Calculated properties

- gaseous WCl5(NEtMe), name: pentachloro(ethylmethylamido)tungsten: ωB97M-V//ωB97X-D3(BJ) energy of the relaxed anion relative to the anion at the neutral geometry -0.22 eV
- N migration at Ru(0001) (toward the bulk), the most weakly bound atom of an adsorbed layer of 5.2 N atoms/nm² (3 per cell), with the others left on the surface, from its most stable site on the surface to that up to 2.15 Å deep: RPBE + harmonic transition-state theory on rescaled rev-vdW-DF2 geometries and vibrations (remark: not checked against measurements) rate constant at 200 °C expressed as log₁₀(k/s⁻¹) -17.0, rate constant at 300 °C expressed as log₁₀(k/s⁻¹) -11.8, rate constant at 400 °C expressed as log₁₀(k/s⁻¹) -8.1
- dissociation of adsorbed CH₂C(CH)N into CH₂CCH* and N* on Al-terminated θ-CuAl₂(001): harmonic transition-state theory on RPBE//rev-vdW-DF2 (remark: the surface itself rearranges) log10 of the forward rate coefficient in s⁻¹ at 200 °C -0.3, log10 of the forward rate coefficient in s⁻¹ at 300 °C 2.2, log10 of the forward rate coefficient in s⁻¹ at 400 °C 3.9
- hydroxylated monoclinic ZrO2(-111), with 4.5 bridging OH per nm², reaction O-H* + Zr(NEtMe)4 → O-Zr(NEtMe)3* + HNEtMe (first ligand exchange), 1.33 nm² cell: ωB97M-V//r2SCAN+rVV10 (remark: not checked against measurements) adsorption energy of the reactant before it reacts (negative values mean binding) -2.67 eV, reaction energy with both reactants and products at infinite separation -2.57 eV, energy change from the separated reactants to the separated products, at the energetically preferred site found -3.38 eV, reaction energy excluding product desorption (separated reactants to adsorbed products) -3.29 eV, product desorption energy 0.72 eV
- gas-phase ion-pair formation e⁻ + In(SiMe3)Cl2 → In(SiMe3)Cl⁺ (rearranged) + Cl⁻ + e⁻: B2GP-PLYP-D3(BJ)//ωB97X-D3(BJ) (remark: not checked against measurements) thermodynamic threshold energy at 0 K 5.27 eV
- clean CoSi₂(111) with the surface stacking sequence Si/Co/Si, surface Si atom (bonded to 3 Co, and to Cl and Mo of the adsorbate; 0.3 Å above the adsorbate-free surface's top heavy atom) beside reacted MoCl5 (split into Cl3Mo (on Co and Si), Cl (on Co and Si) and Cl (on Si)), coverage 0.91 per nm²: r2SCAN on r2SCAN+rVV10 geometries (remark: other products may be lower) ground-state QTAIM charge of Si 0.74 e, net Bader charge of the core-ionized silicon atom, core-hole charge included -0.03 e
- gaseous Si(CH2SiMe3)(NMe2)3: PBE0-D3(BJ) dipole moment of the molecule, μ 0.47 D, energy of the highest-lying occupied molecular orbital -5.71 eV, theoretical ΔE_HOMO-LUMO 5.41 eV, E_ZPE 1018.9 kJ mol⁻¹, absolute entropy at 298 K (standard state) 658 J/(mol K), wavenumber of the strongest IR-active mode in the harmonic approximation 1019 1/cm
- SiO2 on Si0.75Ge0.25(110) strained to Si, Si atom (bonded to 4 Si at 2.34 to 2.35 Å; 2.6 Å from the defect's centre; 6.5 Å into the Si0.75Ge0.25 from the interface) at interstitial H (charge -1; 8.5 Å into the Si0.75Ge0.25 from the interface) in a stack: HSE06 hybrid DFT (remark: one small model of the interface) ground-state intrinsic atomic orbital (IAO) charge on the silicon atom -0.02 e
- cubic C [Fd-3m, No. 227], slip by 1/2[1-10] on the (111) plane, in the shuffle set, with 10×10²⁰ free holes per cm³: r2SCAN meta-GGA Burgers vector magnitude of the slip 2.517 angstrom
- decomposition of chemisorbed or physisorbed CH₂CHCCH to surface-bound CH₂CHCC and H on Al/Rh-terminated RhAl(110): RPBE//rev-vdW-DF2 (remark: not checked against measurements) reaction energy at infinite separation of the adsorbed species 0.26 eV
- otherwise clean Si(001)-2×1, with one C atom in the nearest like top site that isn't bonded to the site, reaction SiH2Cl* → SiH2* + Cl* (decomposition of an adsorbed fragment; the group's Cl moves to a surface Si atom that is three or more bonds from its site, and its Si atom bonds to a surface Si atom that is two bonds from its site) at the two atoms of one dimer (Si-SiH2Cl and Si-Cl), 2.36 nm² cell: rev-vdW-DF2//r2SCAN+rVV10 (remark: not checked against measurements) reaction energy into the product at the optimal site identified -0.72 eV
- Ir substituting for one Al atom at a depth of 2.1 Å in Al/Ni-terminated NiAl(110): rev-vdW-DF2 (remark: this method missed its lab check on pure metals) E_sub (Ir replacing Al, solid Ir and Al as references) 1.32 eV, segregation energy E_seg with respect to the same type of site at a depth of 4.2 Å (negative if this site is favoured) -0.04 eV
- H* on clean RuAl(110), coverage 1.00 per nm²: RPBE (remark: the same calculation in r2SCAN+rVV10 missed its lab check) adsorption energy, defined as E(adsorbate/surface) − E(surface) − E(free adsorbate) -2.83 eV, adsorption energy with respect to 1/2 H₂(g) -0.54 eV
- amorphous InGaZnO₄ generated with a cooling rate of 3 K/ps, Zn atom (bonded to 4 O; 3.72 Å from the defect) at an O vacancy holding one H (charge -1; as H on metal; the missing O was bonded to 1 In, 1 Ga and 1 Zn; nearest metals In at 1.7 Å, Ga at 1.8 Å, Zn at 2.1 Å, Zn at 2.8 Å and Ga at 3.1 Å): HSE06 on r2SCAN geometries (remark: such values missed their lab check; a learned potential made the glass; metals trap two of the electrons, and in HSE06 such forms are almost never as stable as charge +1) ⁶⁷Zn quadrupole coupling C_Q (eQV_zz/h) 17.0 MHz
- [Ge(C₂H₄NO₂)(OH)₄]⁻ anion in water, octahedral, singlet, ligand bound by 1 amine N and 1 carboxyl O; ligand, in any protonation state: glycinate: B3LYP-D4/C-PCM with no outer waters highest ν_harm 3810 1/cm
- cell of 8 TiO₂ units in the α-PbO₂ structure with 1 Ti exchanged for V and 1 O for N, lowest arrangement found, stress-free: r2SCAN+rVV10 (remark: this method missed its lab check; these methods wrongly put other TiO2 phases below rutile; the α-PbO2-type cell's phonons weren't tested) total energy with respect to the rutile phase -17.7 meV per formula unit
- clean (110) surface of tungsten, reaction Ru(EtCp)2 → C14H17Ru* + H* (by C-H scission; Ru(EtCp)2 = bis(ethylcyclopentadienyl)ruthenium) at a full inhibitor layer of (dimethylamino)trimethylsilane (bound by SiMe3(NMe2) → SiC5H14N* + ½ H2; 2.0 per nm²), 1.48 nm² cell: rev-vdW-DF2//r2SCAN+rVV10 (remark: not checked against measurements; the inhibitors move aside, over an unknown barrier) transition-state energy referenced to the reactants at infinite separation 1.06 eV, reaction barrier from the adsorbed state 1.64 eV, transition-state energy difference between the inhibited and uninhibited surfaces (inhibited − uninhibited, each at its best site) 4.51 eV, energy of the adsorbed products relative to the separated reactants -0.40 eV
- uncovered Rh(111) surface, reaction N2H4 → NH2* + NH2* (dissociative adsorption), 0.99 nm² cell: r2SCAN+rVV10 (remark: this method missed its lab check on barriers; r2SCAN+rVV10's magnetism here may be an artefact) energy barrier measured from the adsorbed state 0.49 eV, apparent barrier referenced to separated reactants -1.23 eV, barrier for the reverse reaction 1.87 eV
- pristine Ge(100) in the p(2×2) asymmetric-dimer structure, etch step COF2(g) → COF (on 1 Ge) + F (on 1 Ge) (COF2 breaking its C-F bond), 1.28 nm² cell: transition-state theory on rev-vdW-DF2//r2SCAN+rVV10 (remark: not checked against measurements) log10 of the elementary-step rate per free surface site in s⁻¹ from the gas at p = 1 Torr and T = 25 °C 4.1, log10 of the elementary-step rate per free surface site in s⁻¹ from the gas at p = 1 Torr and T = 250 °C 2.4, log10 of the elementary-step rate per free surface site in s⁻¹ from the gas at p = 1 Torr and T = 600 °C 1.7, decadic logarithm of the barrier-crossing rate constant in s⁻¹ from the adsorbed state at 25 °C 9.5, decadic logarithm of the barrier-crossing rate constant in s⁻¹ from the adsorbed state at 250 °C 10.9, decadic logarithm of the barrier-crossing rate constant in s⁻¹ from the adsorbed state at 600 °C 11.6
- a 5-atom Ta cluster on monolayer WS2, lowest form found, unreacted with the surface: rev-vdW-DF2 (remark: the same calculation in r2SCAN+rVV10 missed its lab check; a much lower form may have been missed; rests on an intact structure that is metastable against reacting with the surface) energy to split into supported clusters of 3 and 2 atoms 5.45 eV
- theta-Al₂O₃, hafnium–silicon complex (Hf(Al)–Si(Al)), charge -1, Cs symmetry: RPBE at r2SCAN's lattice interatomic distance d_Si–O from the defect Si, averaged over 3 adjacent O atoms 1.734 angstrom
- bare GaAs(110), surface As atom (bonded to 3 Ga, and to Hf of the adsorbate; 0.3 Å below the adsorbate-free surface's top heavy atom) beside the adsorbed product of the step HfCl4 → HfCl3* + Cl*, coverage 0.74 per nm²: PBEsol ΔSCF on r2SCAN+rVV10 geometries (remark: its lab check passed, but had no case like this; the product may have lower forms) ΔEB(As 3d5/2) relative to the substrate line 0.19 eV
- reaction of adsorbed N(CH₃)₂ with adsorbed CH₃OH to form adsorbed HN(CH₃)₂ and CH₃O on Mo(110): RPBE//rev-vdW-DF2 ΔE‡ from the separately adsorbed reactants 0.40 eV
- wurtzite Al0.75Sc0.25N with B on 8.33% of the cation sites, (0001) film at +3% biaxial strain, one quasi-random Al32Sc12B4N48 cell, uniform polarization reversal through the layered hexagonal structure: DFT (PBEsol) (remark: the same calculation in r2SCAN+rVV10 missed its lab check; real films switch at far lower fields) Ec (intrinsic, max. path slope, forward) 11.9 MV/cm, intrinsic coercive field from max. dE/dP along the path, backward switching 14.1 MV/cm